{"formula": "gas-phase reaction Hf(CH3O)3Cp + C6H5OH → Hf(OC6H5)(CH3O)3 + CpH", "case": "second reactant: a molecular model of a phenolic hydroxyl; surface modeled: an oxidised carbon mask, or a resist", "xc": "PW6B95-D3(BJ)//ωB97X-D3(BJ)", "remark": "not checked against measurements; part of the path wasn't followed, so the barrier may be higher", "activation enthalpy at 298 K relative to the separated reactants on the singlet surface [kJ/mol]": 57.2}
{"formula": "the gas-phase reaction Te(OEt)2 → TeH(OEt) + MeCHO", "xc": "r2SCAN-D4//PBE0-D3(BJ)", "remark": "not checked against measurements", "ΔH‡_298K for a single step [kJ/mol]": 165.1}
{"formula": "the gas-phase reaction ZnMe(NEtMe) → ZnHMe + MeN=CHMe", "xc": "r2SCAN-D4//PBE0-D3(BJ)", "remark": "not checked against measurements", "ΔH‡_298K for a single step [kJ/mol]": 152.7}
{"formula": "the gas-phase reaction Si(iPr)(NMe2)3 → SiH(NMe2)3 + propene", "xc": "ωB97M-V//PBE0-D3(BJ)", "remark": "not checked against measurements", "ΔH‡_298K for a single step [kJ/mol]": 356.7, "Gibbs activation energy of the one-step reaction at 298 K and 1 bar [kJ/mol]": 360, "Gibbs activation energy of the one-step reaction at 500 K and 1 bar [kJ/mol]": 362, "Gibbs activation energy of the one-step reaction at 700 K and 1 bar [kJ/mol]": 365}
{"formula": "the gas-phase abstraction SiH2(CH3)2 + OH → SiH(CH3)2 + H2O", "xc": "CCSD(T)//ωB97X-D3(BJ)", "remark": "the same calculation in ωB97M-V missed its lab check on activation energies", "enthalpy of activation at 298 K (doublet pathway, from separated reactants) [kJ/mol]": -6.6}
{"formula": "gas-phase reaction SiH3(CH2SiMe3) → SiH2 + SiMe4", "xc": "PBE0-D3(BJ)", "remark": "the same calculation in ωB97M-V missed its lab check", "ΔH‡_298K for a single step [kJ/mol]": 277.7, "ΔS‡ (298 K, 1 bar), one step [J/(mol K)]": -1}
{"formula": "gas-phase reaction InH2(NEtMe) → InH + HNEtMe", "xc": "r2SCAN-D4//PBE0-D3(BJ)", "remark": "not checked against measurements", "ΔH‡_298K for a single step [kJ/mol]": 170.9}
{"formula": "the gas-phase reaction Ti(N(CH3)2)2Cl2 → Ti(CH3NCH2)Cl2 + HN(CH3)2", "xc": "RPBE//PBE0-D3(BJ)", "remark": "the same calculation in ωB97M-V missed its lab check on main-group barriers; the saddle lies below the separated products", "activation enthalpy ΔH‡ at 298 K, one step [kJ/mol]": 148.7}
{"formula": "gas-phase reaction Pt(MeCp)Me3 + H2 → PtHMe3 + MeCpH", "xc": "ωB97M(2)//PBE0-D3(BJ)", "remark": "not checked against measurements; the saddle lies below the separated products; oxidative addition wasn't searched", "single-step enthalpy of the transition state relative to separated reactants at 298 K [kJ/mol]": 176.7}
{"formula": "gas-phase reaction RhCp(CO)2 + H2 → RhH(CO)2 + CpH", "xc": "PBE0-D3(BJ)", "remark": "not checked against measurements; the saddle lies below the separated products; oxidative addition wasn't searched", "single-step enthalpy of the transition state relative to separated reactants at 298 K [kJ/mol]": 134.7, "ΔS_act at 298 K, 1 bar (one step, reactants at infinite separation) [J/(mol K)]": -111}
{"formula": "the gas-phase reaction GaH2(NEt2) → GaH3 + EtN=CHMe", "xc": "ωB97M-V//PBE0-D3(BJ)", "remark": "not checked against measurements", "ΔH‡_298K for a single step [kJ/mol]": 138.1, "Gibbs activation energy of the one-step reaction at 298 K and 1 bar [kJ/mol]": 141, "Gibbs activation energy of the one-step reaction at 500 K and 1 bar [kJ/mol]": 141, "Gibbs activation energy of the one-step reaction at 700 K and 1 bar [kJ/mol]": 141}
{"formula": "the gas-phase reaction Sc(nPr)3 → ScH(nPr)2 + propene", "xc": "ωB97M(2)//PBE0-D3(BJ)", "remark": "not checked against measurements; the saddle lies below the separated products", "ΔH‡_298K for a single step [kJ/mol]": 77.4}
{"formula": "gas-phase reaction InMe2(OiPr) + H2O → InMe(OH)(OiPr) + CH4", "xc": "CCSD(T)//PBE0-D3(BJ)", "remark": "not checked against measurements; the barrier from the reactants' complex may be much higher", "single-step enthalpy of the transition state relative to separated reactants at 298 K [kJ/mol]": 63.3}
{"formula": "gas-phase reaction SnMe3(NHtBu) → SnMe3(NH2) + Me2C=CH2", "xc": "r2SCAN-D4//PBE0-D3(BJ)", "remark": "not checked against measurements", "ΔH‡_298K for a single step [kJ/mol]": 254.0}
{"formula": "gas-phase reaction Si(OEt)4 + H2S → Si(OEt)3(SH) + EtOH", "xc": "CCSD(T)//PBE0-D3(BJ)", "remark": "not checked against measurements; the barrier from the reactants' complex may be much higher", "single-step enthalpy of the transition state relative to separated reactants at 298 K [kJ/mol]": 127.8}
{"formula": "gas-phase reaction SiCl3(CH2CH2CH3) + Si(O)(OSiH3)3 → SiCl3(CH2CH2CH2) + Si(OH)(OSiH3)3", "case": "second reactant: a molecular model of a non-bridging oxygen, which is an Si-O radical; surface modeled: silica", "xc": "PBE0-D3(BJ)//ωB97X-D3(BJ)", "remark": "not checked against measurements", "enthalpy of activation at 298 K (doublet pathway, from separated reactants) [kJ/mol]": -33.1}
{"formula": "the gas-phase ligand exchange NbF5 + SiH(CH3)3 → NbHF4 + SiF(CH3)3", "xc": "r2SCAN-D4//ωB97X-D3(BJ)", "remark": "not checked against measurements", "activation enthalpy at 298 K relative to the separated reactants on the singlet surface [kJ/mol]": 48.3}
{"formula": "gas-phase reaction Sb(OEt)3 → Sb(OH)(OEt)2 + C2H4", "xc": "ωB97M(2)//PBE0-D3(BJ)", "remark": "not checked against measurements", "ΔH‡_298K for a single step [kJ/mol]": 251.5}
{"formula": "the gas-phase reaction SiH2(NHtBu)2 + NH3 → SiH(NH2)(NHtBu)2 + H2", "xc": "ωB97M-V//PBE0-D3(BJ)", "remark": "not checked against measurements; the barrier from the reactants' complex may be much higher", "single-step enthalpy of the transition state relative to separated reactants at 298 K [kJ/mol]": 134.2, "Δ‡G (one step, 298 K, 1 bar, from separated reactants) [kJ/mol]": 184, "Δ‡G (one step, 500 K, 1 bar, from separated reactants) [kJ/mol]": 218, "Δ‡G (one step, 700 K, 1 bar, from separated reactants) [kJ/mol]": 251}
{"formula": "gas-phase reaction Bi(OiPr)3 + H2O → Bi(OH)(OiPr)2 + iPrOH", "xc": "r2SCAN-D4//PBE0-D3(BJ)", "remark": "not checked against measurements; the saddle lies below the separated products; the barrier from the reactants' complex may be much higher", "single-step enthalpy of the transition state relative to separated reactants at 298 K [kJ/mol]": 1.8}
{"formula": "gas-phase reaction Al(N(CH3)2)2(dmap) → Al(CH3N(CH3)CH2CH(CH2)O)(N(CH3)2) + HN(CH3)2", "case": "dmap: 1-dimethylamino-2-propoxide", "xc": "ωB97M-V//PBE0-D3(BJ)", "remark": "this method missed its lab check on main-group barriers", "activation enthalpy ΔH‡ at 298 K, one step [kJ/mol]": 214.7}
{"formula": "gas-phase reaction SiMe3(NHSiMe3) + H2O → SiMe3(OH) + SiMe3(NH2)", "xc": "CCSD(T)//PBE0-D3(BJ)", "remark": "not checked against measurements; the barrier from the reactants' complex may be much higher", "single-step enthalpy of the transition state relative to separated reactants at 298 K [kJ/mol]": 115.8}
{"formula": "the gas-phase reaction TeH(OEt) → TeH2 + MeCHO", "xc": "r2SCAN-D4//PBE0-D3(BJ)", "remark": "not checked against measurements", "ΔH‡_298K for a single step [kJ/mol]": 225.6}
{"formula": "the gas-phase ligand exchange Nb(CH3)3Cl2 + SiH2Cl2 → Nb(CH3)2Cl3 + SiH2ClCH3", "xc": "PBE0-D3(BJ)//ωB97X-D3(BJ)", "remark": "not checked against measurements", "activation enthalpy at 298 K relative to the separated reactants on the singlet surface [kJ/mol]": 133.9}
{"formula": "the gas-phase silylation MoOF4 + SiH4 → MoO(SiH3)F3 + HF", "xc": "PW6B95-D3(BJ)//ωB97X-D3(BJ) (ωB97X-V for some structures)", "remark": "not checked against measurements", "activation enthalpy at 298 K relative to the separated reactants on the singlet surface [kJ/mol]": 180.5}
{"formula": "gas-phase reaction Hf(N(CH3)2)4 + Si(NH2)4 → Hf(NHSi(NH2)3)(N(CH3)2)3 + HN(CH3)2", "case": "second reactant: a molecular model of an amino group; surface modeled: silicon nitride", "xc": "PW6B95-D3(BJ)//ωB97X-D3(BJ)", "remark": "not checked against measurements; another of the model's groups binds in the highest saddle, which may lie too low", "activation enthalpy at 298 K relative to the separated reactants on the singlet surface [kJ/mol]": -31.6}
{"formula": "gas-phase reaction SiH2I2 + HCl → SiHClI2 + H2", "xc": "ωB97M-V//ωB97X-D3(BJ)", "remark": "this method missed its lab check on activation energies", "activation enthalpy at 298 K relative to the separated reactants on the singlet surface [kJ/mol]": 157.6}
{"formula": "gas-phase reaction TeH(NHtBu) → Te + tBuNH2", "xc": "ωB97M-V//PBE0-D3(BJ)", "remark": "not checked against measurements; the products need a change of spin", "ΔH‡_298K for a single step [kJ/mol]": 146.8, "Gibbs activation energy of the one-step reaction at 298 K and 1 bar [kJ/mol]": 147, "Gibbs activation energy of the one-step reaction at 500 K and 1 bar [kJ/mol]": 148, "Gibbs activation energy of the one-step reaction at 700 K and 1 bar [kJ/mol]": 149}
{"formula": "the gas-phase oxidative addition CuCp + NH3 → CuH(NH2)Cp", "xc": "PBE0-D3(BJ)//ωB97X-D3(BJ)", "remark": "the same calculation in ωB97M-V missed its lab check on activation energies", "ΔH‡(298 K) relative to separated reactants on the triplet surface [kJ/mol]": 205.4}
{"formula": "gas-phase reaction Mo(NMe2)6 → MoH(NMe2)5 + MeN=CH2", "xc": "PBE0-D3(BJ)//ωB97M-V", "remark": "not checked against measurements", "ΔH‡_298K for a single step [kJ/mol]": 236.5}
{"formula": "oxidative addition Pt(CH2CHCH2)2(g) + NH3(g) → PtH(CH2CHCH2)2(NH2)(g)", "xc": "ωB97M-V//ωB97X-D3(BJ)", "remark": "this method missed its lab check on activation energies", "activation enthalpy at 298 K relative to the separated reactants on the singlet surface [kJ/mol]": 180.2}
{"formula": "the gas-phase reaction TiCp2Cl2 + H2 → TiCpHCl2 + CpH", "xc": "PBE0-D3(BJ)", "remark": "not checked against measurements", "single-step enthalpy of the transition state relative to separated reactants at 298 K [kJ/mol]": 168.8, "ΔS_act at 298 K, 1 bar (one step, reactants at infinite separation) [J/(mol K)]": -103}